Calculated properties

DFT-LDA predicts that Ba3MgO4 in Pm-3m (remark: doubtful: it includes the strain energy of another functional's geometry) has an energy of mixing ΔE_mix (reference states: MgO and BaO, both in space group Fm-3m) of 378.6 meV atom⁻¹.